Calculated properties

single gas-phase pair of neutral Fe and Ag atoms, energies in the center-of-mass system, collision at zero impact parameter, lowest state found by scalar-relativistic r2SCAN (remark: not checked against measurements) → distance of closest approach (at 1000 eV) 0.605 Å, distance of closest approach (at 3000 eV) 0.4299 Å
amorphous Si3N4 film surface with NH2 and NH site densities of 4.3 and 4.3 nm⁻², respectively, inhibitor layer of butylamine (bound by BuNH2 → C4H11N*), simulation cell cross-section 1.16 nm² by optB88-vdW//r2SCAN+rVV10 (remark: r2SCAN+rVV10 missed its lab check on layers' densities and losses; another form might fill its gaps; one patch of a glass that a learned potential made; sensitive to the site; the slab has a lower form) → saturation coverage (until sites run out or further molecules gain over 0.5 eV less than the first) 1.7 molecules per nm²
amorphous MoO3, OH coverage 4.1 nm⁻² (native MoOx model), MoO2Cl2 adsorbed on a full inhibitor layer of aniline (bound by aniline + OH* → C6H6N* + H2O; 2.7 per nm²), in-plane cell area 1.46 nm², pressure of the gas 10 Pa by transition-state theory on HSE06-D3(BJ)//r2SCAN+rVV10 (remark: not checked against measurements; one patch of a glass that a learned potential made; with estimated vibrations) → log10 of the equilibrium fractional coverage by the intact molecule, ignoring reactions (400 °C) -8.1
SiO2 on Si(001) (model 4), Si dangling bond (backed by three Si, a centre of the Pb family) near the interface, 1.3 Å into the Si from interface 1, total charge 0, reaction: Si• + H2 → Si-H + H by HSE06 + transition-state theory with a kT/h prefactor (remark: one path at one site in one model; the released atom ends up bonded, not free; this method missed its lab check) → log10 of the zero-point-corrected forward rate per second (at 125 °C) 7.0, log10 of the zero-point-corrected forward rate per second (at 400 °C) 9.7, log10 of the zero-point-corrected reverse rate per second (at 125 °C) 8.8, log10 of the zero-point-corrected reverse rate per second (at 400 °C) 10.7
the gas-phase reaction SiH2Cl2 + H2O → SiHCl2(OH) + H2 by ωB97M(2)//PBE0-D3(BJ) → reaction enthalpy at 298 K -98.7 kJ/mol
fluorinated (-111) facet of m-ZrO2 carrying 18.0 F per square nanometre, ligand transfer F* + Hhfac → hfac* + HF, which hands hfac to a top Zr atom (originally bonded to 5 F and 3 O), 1.33 nm^2 surface supercell by RPBE//r2SCAN+rVV10 (remark: r2SCAN+rVV10 missed its lab check on barriers; a lower path may exist; includes a rearrangement after desorption; the starting site has a lower form; the surface is metastable, as it has a lower form) → overall barrier (largest rise from any state to a later one, desorption included) 2.14 eV
amorphous indium zinc oxide with an atomic In:Zn ratio of 1:5, O atom (bonded to 2 In and 2 Zn; 3.08 Å from the defect) at interstitial H (charge -1; as H on metal; nearest metals Zn at 1.7 Å, Zn at 1.7 Å, In at 2.7 Å, In at 3.0 Å and Zn at 3.0 Å) by r²SCAN (remark: not checked against measurements; a learned potential made the glass; usually not the lowest form at this charge; without the cell's charged background, about 0.2 eV higher per unit of positive charge; with the core hole its sign may differ) → initial-state O 1s binding-energy shift (relative to its element's mean in the defect-free film) -0.09 eV, initial-state O 1s binding-energy shift (relative to the same atom without the defect) 0.01 eV
(101)-oriented α-cristobalite SiO2 with a single-silanol surface concentration of 4.9 × 10¹⁴ cm⁻², surface O atom (bonded to Si, and to Hf of the adsorbate; 0.1 Å above the adsorbate-free surface's top heavy atom) beside the adsorbed product of the step O-Hf(MeCp)2(OMe)* → O-HfH(MeCp)2* + H2C=O (earlier: Hf(MeCp)2Me(OMe) binds at O-H and loses Me as CH4), surface concentration Γ = 0.61 nm⁻² by r2SCAN+rVV10 (remark: the product may have lower forms) → bond length O-Si 1.60 Å, bond length O-Hf (to the adsorbate) 1.97 Å